DFT-PBE gives SbY3 (#221) a magnetic moment of 0.0 μB per atom.

DFT-r2SCAN predicts that ScRh4Al3 (I4/mmm) has a magnetic moment of 0.0 μB per atom.

r2SCAN+rVV10 gives La3PSe5Th (#11) a magnetic moment of 0.0 μB per atom.

r2SCAN+rVV10 predicts that Bi2C43O9 (#146) has a magnetic moment of 0.0 μB per atom.

DFT-r2SCAN predicts that MgPt4Hg2Zn (P4/mmm) has a magnetic moment of 0.0 μB per atom.

DFT-r2SCAN predicts that MgIn2F4 (Imm2) has a magnetic moment of 0.0 μB per atom.

DFT-PBE predicts that B2BaRu4Si2 (#81) has a magnetic moment of 0.0 μB per atom.

r2SCAN+U gives Mo2NbO6 (#7) a magnetic moment of 0.0 μB per atom.

DFT-r2SCAN gives Ba2O9SrTi3 (#36) a magnetic moment of 0.0 μB per atom.

DFT-r2SCAN gives F6InLiRb2 (#15) a magnetic moment of 0.0 μB per atom.

DFT-r2SCAN predicts that ScIr3H (Pm-3m) has a magnetic moment of 0.0 μB per atom.

DFT-r2SCAN predicts that Cs2Fe3NaO6 (#5) has a magnetic moment of 0.0 μB per atom.